First-principles data

With r²SCAN+rVV10, we obtain for initially unpassivated copper (110) surface with fluorine adsorbed to an areal density of 2.8 atoms/nm² (in-plane supercell area: 0.72 nm2) a number of broken back bonds in the cell of 0.0.
Calculations on the reaction CH3CH(O)CH2NCH2* → CH3CH(O)CH2NCH* + H* on Ni-terminated δ-Ni2Si(100) (axes b < a < c) with optB88-vdW//rev-vdW-DF2 (remark: not checked against measurements) yield a reaction energy (each species adsorbed separately) of 0.16 eV.
With DFT-HSE06, we obtain for Y on the Zn site in cubic ZnSe a distance from the Y atom to its nearest neighbour, Se (charge +1) of 2.66 Å and a displacement of the Y atom from the lattice site (charge +1) of 0.11 Å.
With r²SCAN+rVV10, we obtain for the etch step (*O)4Si + HF(g) + H2O(g) → (*O)3SiF + *OH + H2O(g) (HF breaking the Si-O back bond, with H2O as the proton's relay) on bare α-quartz SiO2(0001), closed by siloxane bridges (lateral cell size: 1.44 nm²) (remark: one edge is a state of the slab's back) a highest occupied level of the slab (before the step, relative to vacuum) of -8.78 eV and a lowest unoccupied level of the slab (before the step, relative to vacuum) of -2.26 eV.